- BaIr2 (space group P4332): AM05 density of states within about 0.4 eV of the Fermi energy 0.620 states/eV per atom
- Fe3Ge4MnY2 (space group C222, No. 21): v2-sregTM density of states within about 0.4 eV of the Fermi energy 0.708 states/eV per atom, spin polarization near E_F -34.44 %, largest local magnetic moment (spin contribution) 2.337 Bohr magnetons
- L12 AgPt3 (space group Pm-3m, No. 221): LDA density of states within about 0.4 eV of the Fermi energy 0.910 states/eV per atom
- BaNi2As2O8 (space group R-3), Ir substituting for As, 1 in 8: HSE calculated largest gap near E_F 2.498 eV, calculated gap between the highest occupied and lowest unoccupied levels 2.498 eV, net spin magnetic moment per cell 16 Bohr magnetons, largest local magnetic moment (spin contribution) 1.756 Bohr magnetons
- Hf4ZrS4Se6 (space group Cm), sheet, 2 layers: HSE06+D3(BJ) calculated minimum direct band gap 1.431 eV
- AuCa2CuP2 (space group P-6m2, No. 187), neutral Au-on-Ca antisite, 24-atom cell, chemical potentials of the pure elements: r²SCAN ΔE_f 3.49 eV
- ordered Zn0.375Cd0.625S (space group Pm, No. 6): GGA-PBEsol average volume per atom 22.6 Å^3/atom
- ordered Ba0.5Sr0.5Se0.75Te0.25 (space group I4/mmm, No. 139): LDA (remark: doubtful: it includes the strain energy of another functional's geometry) mixing enthalpy with respect to I4/mmm Ba4Se3Te and I4/mmm Sr4Se3Te 39.97 meV per atom